With r2SCAN meta-GGA, we obtain for ThNiPb in No. 216 a formation energy of -0.57 eV atom⁻¹.

With r2SCAN+rVV10, we obtain for K2Ti3O7 in No. 11 an atomic volume of 13.2 Å³/atom.

Calculations on LiNiAlSi in No. 216 with r2SCAN meta-GGA yield a crystal density of 4.28 g/cm^3, a cohesive energy per atom of 3.99 eV atom⁻¹ and a Fermi-level density of states of 0.185 per eV per atom.

With PBEsol+DMFT at 600 K, paramagnetic, we obtain for CrSeBr in No. 131 (double counting: following, kelvin: 600) a PM-state E_gap (DMFT) of 0.6 eV, a maximum persistent local magnetic moment along one axis in the paramagnetic state (DMFT) of 3.2 μB and a maximum DMFT instantaneous local moment √⟨m_z²⟩ of 3.43 μB.

Calculations on CsCd2Sb2 in No. 139 with r2SCAN+rVV10 yield a crystal density of 5.91 g/cm^3, an energy above the lowest-energy combination of other phases of 36 meV/atom, a cohesive energy per atom of 2.15 eV atom⁻¹ and a Fermi-level density of states of 0.32 per eV per atom.

Calculations on BaSi2B2O8 in No. 147 with r2SCAN, of the electrons alone, at long wavelengths yield a refractive index n of 1.629 and a Δn of 0.018. Experimentally, BaSi2B2O8 (Pnma) has a refractive index of 1.649 (at 589 nm, least principal value).

With HSE06 with spin-orbit coupling, we obtain for Hg3Ga2Te5Br2 in No. 38 an E_g (HSE06+SOC) of 0.89 eV, a HSE06 spin-splitting energy ΔE at the VBM of 62 meV, a HSE06 Rashba coefficient α_R at the VBM of 1.49 eV Å, a HSE06 VB-edge uniaxial spin fraction of 98 %, an overall weight of one spin axis in the VB-edge spin texture with the HSE06 hybrid functional of 97 % and a HSE06 spin splitting at the conduction band minimum of 32 meV.

Calculations on K2GeF6 in P-3m1 with r2SCAN meta-GGA yield an electronic part of the relative permittivity (ε_el) of 2.06.

Calculations on SrZrN2 in No. 123 with r2SCAN meta-GGA yield a calculated bandgap of 0.00 eV.

With r2SCAN meta-GGA, we obtain for CaAu2Si2 in No. 139 a magnetic moment per atom of 0.00 μ_B/atom.

With r2SCAN meta-GGA, we obtain for Ru2VGa in No. 123 a root-mean-square band velocity at E_F of 2.69 10⁵ m/s.

Calculations on LaAuSb2 in No. 129 with DFT (PBEsol) yield a formation energy of -0.81 eV atom⁻¹.

With r2SCAN meta-GGA, we obtain for Cu2BeSiSe4 in No. 82 a largest principal effective mass of holes of 0.854 m₀ and a splitting between the top two valence bands at the VBM of 0.18 eV.

Calculations on Tm2AlGe3 in Pnma with r2SCAN meta-GGA yield a formation energy of -0.68 eV atom⁻¹.

With DFT (PBEsol), we obtain for MgAl2Ge3 in No. 10 a magnetic moment per atom of 0.00 μ_B/atom.

Calculations on Ho2Yb7O10 in Cmcm with HSE06 hybrid DFT (remark: 4f levels left out) yield a calculated E_g^dir of 0.85 eV.

Calculations on YbGa3 in No. 139 with r2SCAN meta-GGA yield an atomic volume of 19.3 Å³/atom.

With DFT (PBEsol), we obtain for ScCo2Be3 in P6/mmm a largest atomic magnetic moment of 0.51 μB, a spontaneous magnetization of 0.00 T, an absolute spin polarisation at the Fermi level of 0.0 % and a FM stabilisation energy against the most favourable competing order of -6 meV per magnetic atom.

Calculations on In3AlF6 in No. 58 with r2SCAN with independent particles and HSE06's gap, where absorption reaches 1 per μm yield an optical absorption edge taken at α = 1 μm⁻¹ of 2.00 eV.

With r2SCAN+rVV10, we obtain for ThNF in No. 164 a crystal density of 9.21 g/cm^3, an energy above the lowest-energy combination of other phases of 64 meV/atom and a cohesive energy per atom of 7.13 eV atom⁻¹.

With r2SCAN meta-GGA, we obtain for Zr3As2S in R-3m a magnetic moment per atom of 0.00 μ_B/atom.

With DFT (PBEsol), we obtain for LaMgCd in P-6m2 a crystal density of 5.87 g/cm^3 and a Fermi-level density of states of 0.78 per eV per atom.

With r2SCAN meta-GGA, we obtain for LiIn2 in No. 139 an atomic volume of 22.2 Å³/atom.

With r2SCAN meta-GGA, we obtain for HgTaS2 in No. 187 a magnetic moment per atom of 0.00 μ_B/atom.